Simulation summary

formula & space group & case & functional & remark & result & lab value \\
\hline
SrAu5 & P6/mmm & +0.75% uniaxial strain along [0001] & PBE & - & mean density of states in a window of roughly ±0.2 eV centred on EF 0.333 states/eV per atom; elastic strain energy 0.332 meV per atom; stress along the uniaxial loading direction (positive for tension) 0.832 GPa & - \\
hexagonal ordered Hg₀.₅Zn₀.₅ & P6̄m2 & - & PBEsol & - & mean density of states in a window of roughly ±0.2 eV centred on EF 0.307 states/eV per atom & - \\
TaRe & Cmmm & +1% uniaxial strain along [010], other dimensions held & PBE & - & mean density of states in a window of roughly ±0.2 eV centred on EF 0.508 states/eV per atom; mean Fermi speed 7.013 10⁵ m/s; elastic strain energy 2.208 meV per atom; stress along the uniaxial loading direction (positive for tension) 4.137 GPa & - \\
orthorhombic AuIrLa₂Si₂ & Imm2 & +1.5% uniaxial strain along [100] & optB88-vdW & - & mean density of states in a window of roughly ±0.2 eV centred on EF 0.651 states/eV per atom & - \\
NiAs-type PtSn & P63/mmc & - & PBEsol & - & mean density of states in a window of roughly ±0.2 eV centred on EF 0.368 states/eV per atom; mean Fermi speed 9.965 10⁵ m/s & - \\
Zr3In2Ga3 & P-6m2 & - & PBEsol & - & mean density of states in a window of roughly ±0.2 eV centred on EF 0.586 states/eV per atom & - \\
nickel & - & - & PBE & - & mean density of states in a window of roughly ±0.2 eV centred on EF 1.698 states/eV per atom; mean Fermi speed 2.813 10⁵ m/s; spin polarisation in the vicinity of the Fermi level -79.55 %; G_Hill 97.13 GPa; Hill Young's modulus EH 251.8 GPa; elastic constant C11 286.6 GPa & shear modulus = 75.8 GPa (polycrystal, 293 K, soft), Young's modulus = 207 GPa (bulk), C11 = 246.5 GPa (fcc) \\
TaTiRu2 & P4/mmm & - & LDA & doubtful & mean density of states in a window of roughly ±0.2 eV centred on EF 0.904 states/eV per atom & - \\
cubic iron monoarsenide & F4̄3m & - & LDA & - & mean density of states in a window of roughly ±0.2 eV centred on EF 0.804 states/eV per atom; mean Fermi speed 3.582 10⁵ m/s & - \\
trigonal Ag₂CuSn & P3m1 & - & LDA & - & mean density of states in a window of roughly ±0.2 eV centred on EF 0.328 states/eV per atom & - \\
tetragonal Al₂NiRu & P4/mmm & - & PBE & - & mean density of states in a window of roughly ±0.2 eV centred on EF 0.358 states/eV per atom; mean Fermi speed 5.198 10⁵ m/s & - \\
rock-salt europous oxide & - & +1% uniaxial strain along [111] & PBE & doubtful & mean density of states in a window of roughly ±0.2 eV centred on EF 0.720 states/eV per atom; spin polarisation in the vicinity of the Fermi level 83.77 % & - \\
AlB2-type TaB2 & P6/mmm & - & PBE & - & mean density of states in a window of roughly ±0.2 eV centred on EF 0.340 states/eV per atom; mean Fermi speed 8.575 10⁵ m/s & - \\
orthorhombic Au₄In₂NiSn & Pmm2 & - & PBE & doubtful: the k-mesh, or the interpolation on it, may be too coarse & mean density of states in a window of roughly ±0.2 eV centred on EF 0.447 states/eV per atom & - \\
TiAl4 & R-3m & on the lattice of CoAl4 & PBEsol & - & mean density of states in a window of roughly ±0.2 eV centred on EF 0.537 states/eV per atom & - \\
L11 CuPt & R3̄m & - & LDA & - & mean density of states in a window of roughly ±0.2 eV centred on EF 0.418 states/eV per atom; mean Fermi speed 7.526 10⁵ m/s; direction-averaged Drude plasma frequency 7.101 eV; in-plane Drude plasma frequency 7.949 eV; bare c-axis plasma frequency ωp,c 4.989 eV; bulk resistivity × MFP, directional mean 7.982 10⁻¹⁶ Ω m² & - \\